Task: estimate the r2SCAN result for the Ca-Au-Ga compound Ca₂AuGa₃ (Cm, #8) (uniaxial strain ε = -2.4% along [001]).
Answer: lowest Γ-point phonon frequency excluding acoustic modes (imaginary reported as negative) 71.73 cm^-1

Task: estimate the PBEsol result for wurtzite cadmium selenide (P6₃mc, #186) ((101̄0) biaxial strain, ε = -1%).
Answer: theoretical band-gap energy 0.54 eV
Experiment gives unstrained CdSe (hexagonal, P63mc) a band gap of 1.7 eV.